Task: estimate the r2SCAN result for an O atom (bonded to 2 In and 1 Ga; 2.34 Å from the defect) at interstitial H (charge +1; as a hydroxyl; nearest metals In at 2.5 Å, In at 2.6 Å, In at 2.7 Å, Zn at 2.9 Å and Ga at 3.2 Å) in reduced-density amorphous InGaZnO₄ (ρ = 4.75 g cm⁻³) (remark: such values missed their lab check; a learned potential made the glass).
Answer: C_Q(¹⁷O) 4.91 MHz and electric field gradient asymmetry parameter 0.34